tetragonal Ta4NiP in P4/mcc
functional: r2SCAN+rVV10
formation energy: -0.52 eV/atom

cubic TlVCl3 in Pm-3m
functional: r2SCAN+U
net magnetic moment: 0.00 μB/atom